First-principles data

r²SCAN+rVV10 run on NaMoAs (space group R3̄, no. 148) finished: density = 5.09 g/cm³, energy above competing phases = 46 meV/atom, cohesive energy = 3.76 eV/atom, states at Fermi level = 0.45 per eV per atom
r²SCAN run on Ba₄VN₄ (space group P1̄, no. 2) finished: density = 5.30 g/cm³, energy above competing phases = 26 meV/atom, cohesive energy = 4.58 eV/atom
r²SCAN run on Bi₂Hf₂₄Zr₁₁Ge₁₁O₉₆ (space group C2, no. 5) finished: density = 8.41 g/cm³, energy above competing phases = 27 meV/atom, cohesive energy = 6.92 eV/atom
r²SCAN+rVV10 run on Co₂As₂TeSe (space group P2₁, no. 4) finished: density = 7.87 g/cm³, energy above competing phases = 46 meV/atom, cohesive energy = 3.82 eV/atom
r²SCAN run on VP₂O₇ (space group I2₁2₁2₁, no. 24) finished: density = 2.91 g/cm³, energy above competing phases = 26 meV/atom, cohesive energy = 5.54 eV/atom
r²SCAN run on ScW4N6 (space group P-31m) finished: density = 12.25 g/cm³, energy above competing phases = 13 meV/atom, cohesive energy = 6.69 eV/atom, states at Fermi level = 0.01 per eV per atom
r²SCAN+rVV10 run on HgGaS2Cl (space group Pca21) finished: density = 5.02 g/cm³, energy above competing phases = 22 meV/atom, cohesive energy = 2.97 eV/atom
r²SCAN run on CsCeZnSe₂S (space group Cmcm, no. 63) finished: density = 4.72 g/cm³, energy above competing phases = 3 meV/atom, cohesive energy = 4.05 eV/atom
r²SCAN run on Zr₃NbMoMnGe₃ (space group Imm2, no. 44) finished: density = 7.57 g/cm³, energy above competing phases = 26 meV/atom, cohesive energy = 5.58 eV/atom, states at Fermi level = 0.42 per eV per atom
r²SCAN+rVV10 run on Rb₈H₃S (space group R3̄m, no. 166) finished: density = 2.12 g/cm³, energy above competing phases = 71 meV/atom, cohesive energy = 1.77 eV/atom, states at Fermi level = 0.30 per eV per atom
r²SCAN run on GeNb₂MoS₆ (space group P6₃22, no. 182) finished: density = 4.70 g/cm³, energy above competing phases = 13 meV/atom, cohesive energy = 5.04 eV/atom
r²SCAN+rVV10 run on Li₃AlTe₃ (space group Cmc2₁, no. 36) finished: density = 3.82 g/cm³, cohesive energy = 3.23 eV/atom